Simulation summary

- Mg3SSeTe (P3m1): PBE a-axis length 4.277 Å, c-axis length 10.55 Å, ρ 3.096 g cm⁻³, mean nearest-neighbour (NN) spacing 2.567 Å, shortest Te–X distance (X in the first shell) 2.731 Å, longest Te bond length in the first coordination shell 2.805 Å